Computed values

PBEsol gives the band of the umbrella of CH3 bonded to N (mixed with the antisymmetric deformation of CH3 bonded to N; 2 modes per cell) at the reacting site after the step SiMe3(NMe2) → SiMe3* + NMe2* on bare low-quartz SiO2(0001) closed by Si-O-Si bridges (1.4 nm² surface cell) (remark: such values missed their lab check in r2SCAN+rVV10; the product may have lower forms) a harmonic vibrational frequency (intensity-weighted average) of 1393 cm^-1.

PBEsol at r2SCAN's lattice gives the oxygen–oxygen complex (OP–OP) in cubic GaP (charge +2, C2v symmetry, local vibrational mode: the 2nd highest of 6 found about its light atoms, shared by the defect's O and O) an ω_harm (64-site cell, 1 k-point) of 414 cm^-1.

r2SCAN+rVV10 gives the band of the rock of CH3 bonded to Si (mixed with the antisymmetric Si-C stretch of CH3 bonded to Si; the 2nd highest in wavenumber of 3 such; 2 modes per cell) at the reacting site after the step O-H* + SiMe3(NMe2) → O-SiMe3* + HNMe2 on amorphous InGaZnO4 with 6.9 OH per nm² (1.2 nm² cell) (remark: such values missed their lab check in r2SCAN+rVV10; one small patch, and a learned potential made the glass; the product may have lower forms) a harmonic vibrational frequency (intensity-weighted average) of 752 cm^-1 and a harmonic vibrational frequency upon H-to-D isotopic substitution of 614 cm^-1.

PBEsol gives the band of the free N-H stretch of hydrogen-bonded NH2 bonded to Hf and Si (the higher in wavenumber of 2 such; one mode per cell) at the reacting site after the step N-HfCl(NH2)2* + NH3 → N-Hf(NH2)3* + HCl (earlier: HfCl4 binds at N-H and loses Cl as HCl, then NH3 replaces the grafted group's Cl with NH2, releasing HCl (twice)) on β-Si3N4(0001) with 6.0 NH2/nm² and 6.0 NH/nm² (1.5 nm² surface cell) (remark: such values missed their lab check in r2SCAN+rVV10; the product may have lower forms) a harmonic frequency of 3468 cm^-1.

r2SCAN+rVV10 gives the band of the rock of CH3 bonded to C (mixed with the wag of CH2 bonded to C and three Mo; C-C stretch of CH3 bonded to C; the higher in wavenumber of 2 such; one mode per cell) at the reacting site before the step Et* + H* → C2H6 (earlier: C2H6 dissociates at a bond to H) on clean Mo(110) (1.1 nm² surface cell) (remark: such values missed their lab check in r2SCAN+rVV10) a harmonic frequency of 1045 cm^-1 and a harmonic vibrational frequency upon H-to-D isotopic substitution of 766 cm^-1.

r2SCAN+rVV10 predicts that the band of the Si-H stretch of SiH bonded to three Si (4 modes per cell) at the reacting site before the step Si-H* + Hf(OMe)4 → Si-Hf(OMe)3* + MeOH on H–Si(100)(2×1) with one Si–H bond per dimer atom (1.2 nm² surface cell) has a harmonic vibrational frequency (intensity-weighted average) of 2157 cm^-1, a band position with Morse anharmonic correction of 2076 cm^-1 and a harmonic vibrational frequency upon H-to-D isotopic substitution of 1551 cm^-1.

PBEsol gives the band of the antisymmetric Si-C stretch of CH3 bonded to Si (mixed with the rock of CH3 bonded to Si; 2 modes per cell) at the reacting site after the step O-H* + SiMe3(NMe2) → O-SiMe3* + HNMe2 on AlN(10-10) fully covered with Al–OH and N–H groups (one adsorbate per top-layer Al or N) (0.9 nm² surface cell) (remark: the product may have lower forms) a harmonic vibrational frequency (intensity-weighted average) of 656 cm^-1.

rev-vdW-DF2 predicts that the band of the wag of H bonded to Ru and Si (mixed with the symmetric Ru-Si stretch of SiH bonded to three Ru; the lower in wavenumber of 2 such; one mode per cell) at the reacting site before the step Cl* + SiH3* → SiH3Cl (earlier: SiH3Cl dissociates at its bond to Cl) on clean Ru(0001) (1.0 nm² surface cell) (remark: such values missed their lab check in r2SCAN+rVV10) has a harmonic frequency of 356 cm^-1.